First-principles data

We ran HSE06 hybrid DFT on the Ta_Zr–Mg_Zr pair in m-ZrO₂ (charge -2, spin 1/2, about C1 symmetry, nucleus: Zr with 7 O at 2.06 to 2.28 Å, 3.45 Å from the atom with the most spin) (remark: hardly checked against measurements for such a metal; the isotropic part lacks core polarization) and found that its ⁹¹Zr anisotropic hyperfine coupling constant b (A∥ = a + 2b) is 0.54 MHz.
When the La_Hf–Ga_Hf pair in ordered Hf₀.₅Zr₀.₅O₂ (space group Pc, no. 7) (polar orthorhombic phase, Hf and Zr in alternate (001) planes, charge -1, spin 1/2, about C1 symmetry, nucleus: Zr with 7 O at 2.05 to 2.24 Å, 2.24 Å from the atom with the most spin) is calculated with r2SCAN on HSE06 geometries (remark: this charge is never the stable one; the isotropic part lacks core polarization; in a test radical the isotropic part was over 25% off the all-electron value), the ⁹¹Zr anisotropic hyperfine coupling constant b (A∥ = a + 2b) is 0.49 MHz.